Simulation summary

Within r²SCAN, tetragonal MoNaBr4 in I41md, no. 109 is found to have a volume of 29 Å3/atom. Mg4S5O18 in P-1 was studied in r²SCAN+rVV10, where its volume equals 11 Å3/atom.